Simulation summary

Q: What does ωB97M(2)//PBE0-D3(BJ) give for the gas-phase reaction WCl6 + HF → WFCl5 + HCl?
A: The reaction enthalpy ΔH$_{r}$ at T = 298 K is -25.3 kJ/mol.

Task: estimate the r2SCAN+rVV10 result for the reaction O-SiHCl2* + H2O → O-SiHCl(OH)* + HCl (co-reactant's ligand exchange; following O-H* + SiHCl3 → O-SiHCl2* + HCl; the grafted Si is bonded to one O of the surface) on amorphous InGaZnO$_{4}$ with 6.9 OH groups per square nanometer (surface supercell of 1.16 nm²) (remark: one patch of a glass that a learned potential made; the saddle covers only part of the step).
Answer: ΔE$_{ZPE}$ of the intrinsic activation barrier (adsorbed state → TS) -0.01 eV and zero-point energy correction to the transition-state energy relative to the separated reactants 0.11 eV

Task: estimate the PBE0-D3(BJ) on r2SCAN+rVV10 geometries result for the reaction Si-CH3 + H2 → Si-H + CH4 of one molecule with one Si-CH3 bond in methyl-terminated OSG (SiCOH) with Me/Si = 1.0 (Si$_{22}$C$_{22}$O$_{33}$H$_{66}$ cell) (for one 1.86 Å Si–C bond selected for low transition-state energy, attacked Si coordinated by 2 O and 2 C, leaving C by 3 H and 1 Si, at 110°, 111° and 112° to the breaking bond) (remark: not checked against measurements; the glass is a bond-switching model).
Answer: initial-state energy (molecule next to the bond) referenced to the free gas and the bare glass -0.09 eV

Q: What does ωB97X-D3(BJ) give for gaseous EtCp⁺ (triplet, cation of: ethylcyclopentadienyl radical) (remark: a ground state's spin is unsure)?
A: The Hirshfeld spin density on the CH$_{2}$ group is 0.09, the Hirshfeld spin population of the carbon atom with no attached hydrogen is 0.34, the lowest net spin N$_{α}$ − N$_{β}$ on one CH group (Hirshfeld partitioning) is 0.36 and the highest CH group spin population (Hirshfeld) is 0.43.

Q: What does CCSD(T)//ωB97X-D3(BJ) give for the gas-phase dissociation GeMe2Cl2 → GeMeCl2 + CH3 (remark: not checked against measurements)?
A: The BDE(0 K) is 3.44 eV.

Q: What does rev-vdW-DF2 with HSE06 band edges give for the Fe interstitial ($\mathrm{Fe_{i}}$) in periclase (magnesium monoxide) (chemical potentials referenced to the elemental phases) (remark: a lower state may be missing; not checked against measurements)?
A: The formation energy (E$_{F}$ = E$_{g}$/2) is 8.63 eV and the ground-state defect charge for E$_{F}$ − E$_{V}$ = E$_{g}$/2 is 2 e.

Q: What does PBEsol give for the open step along [11-2] on the (111) surface of NiSi$_{2}$ (nickel disilicide) (fluorite structure, unreconstructed, terrace ending in a whole Si-Ni-Si layer, one layer high, from the vicinal (021) surface with terraces 3.8 Å wide, second lowest-energy edge termination in PBEsol at midway chemical potentials, whose least coordinated atom is Ni with 4 neighbours, with 1 fewer Si atom per period than the crystal and its terraces would have)?
A: The drop in ledge energy per repeat length on geometry optimization is 414 meV, the number of extra broken bonds per step period relative to the terraces (2.80 Å cutoff) is 4, the repeat distance along the step is 6.60 Å and the height of the surface step is 3.11 Å.

Q: What does transition-state theory on ωB97M-V//r2SCAN+rVV10 with a CCSD(T) cluster correction give for the etch step (*Si)SiHF2 + HF(g) + H2O(g) → *SiH + H2O(g) + SiHF3(g) (HF breaking the last Si-Si back bond, with H2O as the proton's relay) on mono-H-terminated Si(111), one H per top-layer Si (cell area 1.15 nm²) (remark: r2SCAN+rVV10 missed its lab check on barriers)?
A: The log10 of the kinetic constant in s⁻¹ for the adsorbed molecule passing over the barrier at 25 °C is -11.0, the log10 of the kinetic constant in s⁻¹ for the adsorbed molecule passing over the barrier at 250 °C is -1.7 and the log10 of the kinetic constant in s⁻¹ for the adsorbed molecule passing over the barrier at 600 °C is 3.2.

Task: estimate the r2SCAN+rVV10 result for the reaction O-H* + MoOCl4 → O-MoOCl3* + HCl at a full inhibitor layer of bis(dimethylamino)dimethylsilane (bound by SiMe2(NMe2)2 + H* → SiC4H12N* + C2H7N; 2.1 per nm²) on amorphous SiO$_{2}$ surface bearing 4.1 OH groups per nm² (supercell area of 1.45 nm²) (remark: one patch of a glass that a learned potential made; the slab has a lower form).
Answer: reacting H-Cl distance at the transition state 1.59 Å, reacting Mo-O distance at the transition state 2.07 Å, reacting O-H distance at the transition state, shortest of 3 1.06 Å, longest reacting O–H bond distance in the transition-state structure, of 3 1.39 Å and reacting Mo-Cl distance at the transition state 2.79 Å

Task: estimate the PBEsol ΔSCF on r2SCAN+rVV10 geometries result for a surface Si atom (bonded to 3 Si and 4 Ti, and to O of the adsorbate; level with the adsorbate-free surface's top heavy atom) beside intact adsorbed CF3COOH on TiSi$_{2}$(001) (Strukturbericht C54, clean surface) (adsorbed at an areal density of 0.64/nm²) (remark: its lab check passed, but had no case like this; the thin slab distorts; the surface is metastable, as it has a lower form).
Answer: BE(Si 2p3/2) relative to the Fermi edge with single-line experimental calibration 99.94 eV and silicon 2p3/2 core-electron binding energy shift (ΔCEBE) from the same level in the substrate 0.79 eV

Task: estimate the CCSD(T)//ωB97X-D3(BJ) result for gaseous SeOCl (name: chlorooxoselenium) (remark: not checked against measurements; a ground state's spin is unsure).
Answer: anion vertical electron detachment energy (VEDE) 4.32 eV

Q: What does HISS + transition-state theory with a kT/h prefactor give for a threefold-coordinated Si atom with one dangling bond and three Si neighbours, near the interface between HfO$_{2}$ and Si(001) (0.7 Å into the Si from interface 2, the lower (001) face of Si against HfO2, total charge 0, reaction: Si-H → bare Si + H in a nearby bond) (remark: one path at one site in one model; the atom ends bonded to another, not bare; the products have a lower arrangement; the same calculation in HSE06 missed its lab check)?
A: The log10 of the ZPE-corrected reverse rate constant in s⁻¹ at 125 °C is 5.5 and the log10 of the ZPE-corrected reverse rate constant in s⁻¹ at 400 °C is 8.8.

Task: estimate the r2SCAN+rVV10 result for the ligand transfer F* + Hhfac → hfac* + HF, which hands hfac to a top Hf atom (originally bonded to 6 F) on amorphous HfF$_{4}$ model (cell area 1.39 nm²) (remark: one site of one small amorphous model; the product has a lower form).
Answer: zero-point contribution to the reaction energy with reactants and products both at infinite separation -0.11 eV

Task: estimate the rev-vdW-DF2 result for a 4-layer stack of BN in Ab Bc Ab Bc stacking (bottom-up stacking notation, uppercase anions, clamped-ion calculation with symmetric dual-gate doping and 300 K carriers) (remark: not checked against measurements).
Answer: proportion of carriers residing in layer 1 from the bottom for a total sheet hole density of 3×10¹³ cm⁻² 0.46, proportion of carriers residing in layer 2 from the bottom for a total sheet hole density of 3×10¹³ cm⁻² 0.04, proportion of carriers residing in layer 3 from the bottom for a total sheet hole density of 3×10¹³ cm⁻² 0.20, proportion of carriers residing in layer 4 from the bottom for a total sheet hole density of 3×10¹³ cm⁻² 0.29, proportion of carriers residing in layer 1 from the bottom for a total sheet hole density of 1×10¹³ cm⁻² 0.49 and proportion of carriers residing in layer 2 from the bottom for a total sheet hole density of 1×10¹³ cm⁻² 0.06

Q: What does r2SCAN with HSE06 band edges give for interstitial Ru in rutile SnO2 (space group P42/mnm) (with the pure elements as reservoirs) (remark: a lower state may be missing; an unsure finite-size correction; not checked against measurements)?
A: The formation energy (E$_{F}$ = E$_{g}$/2) is 1.45 eV and the ground-state defect charge for E$_{F}$ − E$_{V}$ = E$_{g}$/2 is 3 e.

Task: estimate the r2SCAN-D4//ωB97X-D3(BJ) result for the reaction IrCl(CO)$_{3}$(g) + SiH$_{4}$(g) → Ir(SiH$_{3}$)(CO)$_{3}$(g) + HCl(g) (remark: not checked against measurements).
Answer: TS enthalpy at 298 K relative to separated reactants (singlet pathway, step 2 of 2) 47.9 kJ/mol

Task: estimate the r2SCAN + transition-state theory with a kT/h prefactor result for a regular Si-Ge bond near the interface of SiO2 on Ge(001) (0.2 Å into the amorphous SiO2 from interface 2, total charge 0, reaction: Si-Ge + H2 → Si-H + H-Ge) (remark: one path at one site in one model; not checked against measurements).
Answer: log10 of the ZPE-corrected reverse rate constant in s⁻¹ at 125 °C -1.9 and log10 of the ZPE-corrected reverse rate constant in s⁻¹ at 400 °C 4.4

Task: estimate the rev-vdW-DF2 with HSE06 band edges result for Te substituting for S ($\mathrm{Te_{S}}$) in 3R-moly disulfide (Wyckoff 3a site with 3 Mo neighbours, mean distance 2.40 Å, chemical potentials set to the elemental phases) (remark: not converged with the cell's size; not checked against measurements).
Answer: formation energy (E$_{F}$ = E$_{g}$/2) 1.20 eV and ground-state defect charge for E$_{F}$ − E$_{V}$ = E$_{g}$/2 0.00 e

Task: estimate the transition-state theory on r2SCAN+rVV10 with RPBE's prefactor result for an Ni monomer on Ni(100) (remark: this method missed its lab check on barriers; the prefactor is assumed, and may be tenfold off).
Answer: surface exchange rate per path for the adatom at 25 °C 3.9e-08 s⁻¹, surface exchange rate per path for the adatom at 100 °C 0.00040 s⁻¹, surface exchange rate per path for the adatom at 250 °C 15 s⁻¹ and surface exchange rate per path for the adatom at 400 °C 5100 s⁻¹

Q: What does r2SCAN give for an O atom (bonded to 1 Ga and 2 Zn; 2.40 Å from the defect) at interstitial H (charge +1; as a hydroxyl; nearest metals Ga at 2.4 Å, Zn at 2.6 Å, Zn at 2.8 Å, Ga at 2.8 Å and In at 3.0 Å) in amorphous In-Ga-Zn oxide (In:Ga:Zn = 1:1:2) (remark: not checked against measurements; a learned potential made the glass; without the cell's charged background, about 0.2 eV higher per unit of positive charge; with the core hole its sign may differ)?
A: The initial-state chemical shift of the O 1s binding energy from its mean in the defect-free film is -0.45 eV and the initial-state O 1s core-level shift (CLS) from the same atom's binding energy in the pristine structure is 0.13 eV.

Q: What does HSE06 + Boltzmann transport with a constant relaxation time give for SrAl$_{2}$Ge$_{2}$ (space group P-3m1) (geometry optimized at the r²SCAN level) (remark: the same calculation in r2SCAN missed its lab check on Hall coefficients for a constant mean free path; its Fermi surface is small, so slight doping could change this greatly; it has a gap, or nearly one, in some functional, so may be no metal; it may really have a gap in this method; the mean Hall coefficient's sign depends on the scattering that is assumed; so anisotropic that a polycrystal's value can lie far from the mean)?
A: The ordinary low-field Hall coefficient R$_{H}$ for B ∥ a at 295 K (negative for electrons) is 240 ×10⁻¹⁰ m³/C, the normal Hall coefficient at 295 K in a weak magnetic field parallel to c (negative for n-type conduction) is 386 ×10⁻¹⁰ m³/C and the ordinary Hall effect (OHE) coefficient averaged over orientations at 295 K (weak field, negative for electrons) is 288 ×10⁻¹⁰ m³/C.

Task: estimate the harmonic transition-state theory on rev-vdW-DF2 result for the reaction TiNF* + H* → TiN* + HF* on N/Ti-terminated TiN(100) (remark: this method missed its lab check on barriers; freeing the products takes more than this barrier; a reactant or product has no intact minimum).
Answer: log₁₀(k$_{1}$/s⁻¹), forward step, per site with θ = 1 for each adsorbed reactant, T = 200 °C -7.9, log₁₀(k$_{1}$/s⁻¹), forward step, per site with θ = 1 for each adsorbed reactant, T = 300 °C -4.2 and log₁₀(k$_{1}$/s⁻¹), forward step, per site with θ = 1 for each adsorbed reactant, T = 400 °C -1.7

Task: estimate the PBE0-D3(BJ)//ωB97X-D3(BJ) result for the vapor-phase ligand metathesis of B(CH$_{3}$)$_{3}$ with BH$_{3}$ giving BH(CH$_{3}$)$_{2}$ and BH$_{2}$CH$_{3}$ (remark: not checked against measurements).
Answer: enthalpy change of the reaction at 298 K -5.7 kJ/mol

Task: estimate the r2SCAN result for a Zn atom (bonded to 3 O; 2.79 Å from the defect) at interstitial H (charge +1; as a hydroxyl; nearest metals Ga at 2.4 Å, Zn at 2.6 Å, Zn at 2.7 Å, Zn at 2.8 Å and Ga at 3.2 Å) in non-crystalline In–Ga–Zn oxide with [In]:[Ga]:[Zn] = 1:3:6 (remark: such values missed their lab check; a learned potential made the glass).
Answer: QCC C_Q for Zn-67 52.7 MHz and η$_{Q}$ 0.53

Task: estimate the r2SCAN+rVV10 on rev-vdW-DF2 geometries result for single W atom on freestanding 1H-NbS$_{2}$ monolayer with one S vacancy in the top S layer (remark: not checked against measurements; a trap on the path costs more to leave; from below, a trap on the path costs more to leave; noisy, as this method makes the sheet falsely magnetic).
Answer: activation energy for passing through the sheet from above, starting from the landing site 1.23 eV and bottom-to-top penetration barrier (E$_{b}$) from the as-landed adsorbed state 1.26 eV

Task: estimate the ωB97X-D3(BJ) result for gaseous TiCp2Cl2⁺ (doublet, cation of: dichlorobis(cyclopentadienyl)titanium).
Answer: Hirshfeld charge on Ti 0.32 e, Hirshfeld charge of each Cp ring 0.45 e, Hirshfeld charge on each Cl atom -0.12 e, Hirshfeld spin on Ti -0.03, Hirshfeld spin population on each cyclopentadienyl ligand 0.42 and Hirshfeld atomic spin population of each Cl 0.10

Q: What does a collision-limit estimate on ωB97M-V//PBE0-D3(BJ) give for the gas-phase reaction HfCl3(NHEt) → HfCl3 + NHEt (remark: not checked against measurements)?
A: The log₁₀ of the upper-bound high-pressure-limit rate coefficient in s⁻¹ at 200 °C is -27.9, the log₁₀ of the upper-bound high-pressure-limit rate coefficient in s⁻¹ at 300 °C is -19.7 and the log₁₀ of the upper-bound high-pressure-limit rate coefficient in s⁻¹ at 400 °C is -14.0.

Task: estimate the ωB97M-V//ωB97X-D3(BJ) result for the gas-phase EI fragmentation of Ag(allyl) giving [allyl]⁺ + Ag + 2e⁻ (remark: not checked against measurements).
Answer: reaction threshold energy from thermochemistry at 0 K 9.26 eV

Q: What does r2SCAN+rVV10 give for the band of the skeletal bend at Si bonded to three C and O (mixed with the skeletal bend at In bonded to six O; the lower in wavenumber of 2 such; one mode per cell) at the reacting site after the step O-H* + SiMe3(NMe2) → O-SiMe3* + HNMe2 on hydroxyl-bearing (111) face of In$_{2}$O$_{3}$ (bixbyite structure) with 3.4 OH per nm² in bridging sites (simulation cell of 1.8 nm²) (remark: not checked against measurements; noisy force constants; the product may have lower forms; less sure, as it couples to atoms that were held)?
A: The infrared intensity per cell for polarization perpendicular to the surface is 2.2 km/mol.

Task: estimate the HSE06 result for V_N defect in the interface region of Al$_{2}$O$_{3}$ on GaN(0001) (in GaN, 1.5 Å from interface 1 (GaN (0001), Ga face, against Al$_{2}$O$_{3}$), 4 Ga neighbours) (remark: one site in one model; one charge is only metastable; not converged with the cell's size; this method missed its lab check; includes rebonding).
Answer: optical (vertical) defect level for charge -2 → -1, referenced to the valence band edge of GaN 3.31 eV, lattice relaxation energy following the vertical -2 → -1 transition 0.81 eV and mass-weighted structural difference between the equilibrium geometries in charge states -1 and -2 6.8 amu^½ Å

Task: estimate the harmonic transition-state theory on RPBE//rev-vdW-DF2 result for the elementary step C5H6* → C5H5* + H* on the Hf/N-terminated (100) surface of HfN (remark: the program warned about an electronic state).
Answer: log10(k$_{f}$/s⁻¹) at 200 °C 5.8, log10(k$_{f}$/s⁻¹) at 300 °C 7.2, log10(k$_{f}$/s⁻¹) at 400 °C 8.3, log10 of the reverse rate coefficient in s⁻¹ per surface site at 300 °C, for unit coverages of the reacting species -0.9 and reactive sticking coefficient at 300 °C (log10) -5.2

Q: What does binary-encounter-Bethe (BEB) theory on Hartree-Fock orbitals with an ωB97M-V threshold give for gaseous SiH(NCO) (name: hydrido(isocyanato)silicon) (remark: not checked against measurements)?
A: The maximum total electron-impact ionization cross section is 7.68 Å² and the electron energy E$_{max}$ at peak ionization cross section is 75 eV.